Computed values

| Crystal | Case | Functional | Remark | Thermodynamic transition level ε(+1/0) relative to the 4H-SiC valence band maximum [eV] |
|---|---|---|---|---|
| Si on C's site near the interface of nitrided SiO2 on the polar faces of 4H-SiC | 0.4 Å into the 4H-SiC from interface 2, the C face, (000-1), of 4H-SiC against nitrided SiO2, at a site bonded to 1 O + 3 Si | DFT-r2SCAN | one site in one model; one charge is only metastable; the same calculation in HSE06 missed its lab check | -0.04 |